Simulation summary

We ran DFT (r2SCAN) on the recoil ejection of SiF from the surface of dimerized Si(100) (2×1) carrying 6.8 F atoms/nm² on former H sites of an adlayer of one H per dimer atom (kick along the outward normal to the group SiF as a whole, which has 3 Si-Si bonds to the surface and whose Si lies 1.51 Å below the highest atom, 1.18 nm² cell at 0 K) (remark: Bader's method divides the host's own bonds unreliably) and found that its Bader charge of the kicked Si (before the kick) is 0.82 e and its mean Bader charge of the Si bonded to it (before the kick) is 0.26 e.